Calculated properties

| formula | space group | case | theory | remark | result |
|---|---|---|---|---|---|
| tetragonal PH4I | P4/nmm, no. 129 | Si_P defect, site fraction 1/8 | HSE06+D3(BJ) | - | calculated widest gap near the Fermi level 4.737 eV; calculated gap between filled and empty levels 0.000 eV; net spin moment of the cell 0.998 μB; largest spin moment on one atom 0.102 μB |
| tetragonal AuGa2Se4 | P-42m, no. 111 | V_Se× defect, 28 atoms/cell | PBEsol | - | density of states within about 0.4 eV of the Fermi level 0.336 states/eV per atom |
| trigonal Pb2GeBr6 | P-31m, no. 162 | - | r2SCAN+rVV10 | - | calculated band gap 2.5 eV |
| orthorhombic BaPd2Al3 | Cmcm, no. 63 | Au_Pd defect, site fraction 1/8 | optB88-vdW | doubtful: it includes the strain energy of another functional's geometry | substitution energy 0.5 eV |
| triclinic HfTi2VSi8 | P1, no. 1 | neutral vanadium-on-silicon antisite defect (next to 2 Hf, 2 Si and 4 Ti), 36 atoms/cell | PBEsol | - | density of states within about 0.4 eV of the Fermi level 0.438 states/eV per atom |
| Al2BAs3 | I-4m2 | (100) surface, 3.8 Å film | SCAN+rVV10 | - | calculated band gap 1.4 eV |
| trigonal AlSCl | P3m1, no. 156 | 2D sheet, 1-layer-thick film | r2SCAN | doubtful | electron affinity 4.1 eV |
| monoclinic Ga2Te2S3 | C2/m, no. 12 | - | r2SCAN+D3(BJ) | - | density 4.530 g/cm³; mean distance to the nearest neighbour 2.455 Å; lattice constant a 13.07 Å; lattice constant b 3.758 Å; lattice constant c 8.988 Å; β of the conventional cell 125.4 ° |
| tetragonal HfTa2N | P4/nmm, no. 129 | - | PET-OMAD-S (machine-learned potential) | - | shear modulus (Hill average) 72.23 GPa; Young's modulus (Hill average) 193.6 GPa; elastic constant C11 270.0 GPa; elastic constant C12 159.4 GPa; elastic constant C13 169.9 GPa; elastic constant C33 282.6 GPa |
| CdZn3Se3Te | P3m1 | (11-20) surface, 10.3 Å film | HSE06 | - | calculated smallest direct gap 2.182 eV |
| tetragonal InGaSbAlAs4 | I-4, no. 82 | - | r2SCAN | - | density 4.875 g/cm³; mean distance to the nearest neighbour 2.543 Å; lattice constant a 5.909 Å; lattice constant c 12.35 Å; mean distance from Ga to its 4 nearest neighbours 2.493 Å; mean distance from Sb to its 4 nearest neighbours 2.789 Å |
| HfZrTi6N8 | Fmmm | - | PBEsol | - | volume 10 Å³ per atom |
| monoclinic Cs2KInBr4 | P2/m, no. 10 | K_i× defect, 32-atom cell, μ_i = μ_i(pure element) | PBEsol | - | formation energy 0.6 eV |
| tetragonal Ta5Mn4Fe | P4/mmm, no. 123 | (110) surface, t_film = 8.6 Å | PBEsol | - | work function 4.7 eV |
| Ga2PAs | Pmc21 | - | PBEsol | - | formation energy -0.3 eV per atom |
| Sr2ZnSb2 | Cmc21 | (100) surface, 4.6 Å film | HSE06 | - | calculated smallest direct gap 1.623 eV |
| tetragonal Mg3La4Y | P4/mmm, no. 123 | (110) surface, t_film = 5.4 Å | vdW-DF-cx | - | work function 2.5 eV |
| hexagonal Hf6AgSb2 | P-62m, no. 189 | (10-10) surface, t_film = 6.7 Å | HSE12s | - | density of states within about 0.2 eV of the Fermi level 1.043 states/eV per atom |
| monoclinic Hf2V2C3 | C2/m, no. 12 | (001) surface, t_film = 14.9 Å | HISS | - | density of states within about 0.2 eV of the Fermi level 0.140 states/eV per atom; spin polarisation near the Fermi level 50.39 %; largest spin moment on one atom 1.351 μB |
| orthorhombic Y3AlC3 | Pmma, no. 51 | Sn_Al defect, site fraction 1/4 | PBEsol | - | density of states within about 0.4 eV of the Fermi level 0.308 states/eV per atom |
| W3MoS3Se5 | P3m1 | P substituting for Se (site 1 of 5), 1 in 15 | PET-OMat-S (machine-learned potential) | doubtful: it includes the strain energy of another functional's geometry | substitution energy 0.9 eV |
| tetragonal Pd3AgCu2 | P4/mmm, no. 123 | Cu_Pd× defect (8-fold site), 24-atom cell, μ_i = μ_i(pure element) | rev-vdW-DF2 | doubtful: it includes the strain energy of another functional's geometry | formation energy -0.1 eV |
| TaWC2 | - | (11-20) film, about 7 Å thick, with Mo for the outermost Ta | HSE06 | - | density of states within about 0.2 eV of the Fermi level 0.416 states/eV per atom |
| orthorhombic Ba3Al2GeSi | Imm2, no. 44 | (010) surface, t_film = 12.5 Å | r2SCAN | - | surface energy 0.8 J/m² |